compound	system	functional	remark	ΔEB(Si 2p3/2) relative to Si bound to 4 H in SiH4(g) [eV]	Si 2p3/2 BE shift, initial-state part (reference: Si bonded to 4 H in gas-phase SiH4) [eV]	core-hole screening part of the Si 2p3/2 CLS relative to Si coordinated to 4 H in an isolated SiH4 molecule [eV]
clean m-HfO2(-111)	Si atom (bonded to 4 H, and to O of the surface) of intact adsorbed SiH4, at a coverage of 0.76/nm²	r2SCAN ΔSCF on r2SCAN+rVV10 geometries	not checked against measurements; at best metastable, as a reacted form is lower	-1.33	0.57	-1.90